Computed values

TaP (I4₁md)
functional: DFT-LDA
volume: 15.2 Å^3/atom

Sb₆S₃Se₂Te₄ (Cm)
functional: HISS+SOC
calculated smallest valence-to-conduction band gap at the same k-point: 0.403 eV